Calculated properties

## Ru substituting for Co at the B20 CoSi(001)/Ti-terminated TiN(111) coincidence interface, one solute per 1.15 nm² of interface, lattice-matched at 6:15 surface cells with a 0° twist, mismatch strain of 1.5% and -2.4% taken up by TiN
RPBE results
remark: the same calculation in r2SCAN missed its lab check; an idealized interface, with no sites tried inside the TiN; the interface was relaxed in a higher electronic state; the conductor would break within itself first
solute-induced change in the work of separation per solute atom in the Rice-Wang model, solute on the CoSi side after fracture (negative = embrittling): 0.29 eV